Computed values

Y2CuSe in Cmcm, (100) surface, 7.7 Å film; LDA; electronic density of states near the Fermi level (within about 0.2 eV) 0.981 states/eV per atom
SrIrGe3 in I4mm, #107, (100) slab, slab thickness = 11.1 Å; r²SCAN+SOC; electronic density of states near the Fermi level (within about 0.2 eV) 0.411 states/eV per atom
Pt2CuZn in I4/mmm; LDA (VWN); electronic density of states near the Fermi level (within about 0.2 eV) 0.366 states/eV per atom; average vF 7.711 10⁵ m/s
Zr2N in P-3m1, #164, (10-10) slab, slab thickness = 8.5 Å; LDA; electronic density of states near the Fermi level (within about 0.2 eV) 1.220 states/eV per atom
RhTeS2 in R-3m, #166, (11-20) slab, slab thickness = 5.3 Å; HSE06; electronic density of states near the Fermi level (within about 0.2 eV) 0.308 states/eV per atom
Ca3Sn in P63/mmc, (0001) surface, 11.1 Å film; r²SCAN+SOC; electronic density of states near the Fermi level (within about 0.2 eV) 0.664 states/eV per atom
SrAu2AgAl2 in P-3m1; r²SCAN+rVV10; electronic density of states near the Fermi level (within about 0.2 eV) 0.324 states/eV per atom
Cs2IrCl4Br2 in I4/mmm, #139; rMS-RPBEl; electronic density of states near the Fermi level (within about 0.2 eV) 0.790 states/eV per atom; spin polarisation near the Fermi level -89.80 %; highest spin magnetic moment among all atomic sites 0.622 μB
Y3NiGa3Sn2 in P-62m, (10-10) surface, 12.4 Å film; HSE03; electronic density of states near the Fermi level (within about 0.2 eV) 0.409 states/eV per atom
Mg4IrCu2, (0001) film, ca. 14 Å thick, in the ordered crystal's own setting; v2-sregTM; electronic density of states near the Fermi level (within about 0.2 eV) 0.556 states/eV per atom
Ta2Al, (101) film, thickness ≈ 10 Å, B substituted for the outermost Al; GGA-PBEsol; electronic density of states near the Fermi level (within about 0.2 eV) 0.689 states/eV per atom
Zr2MoB6 in P6/mmm, #191, (10-10) slab, slab thickness = 9.3 Å; r²SCAN; electronic density of states near the Fermi level (within about 0.2 eV) 0.297 states/eV per atom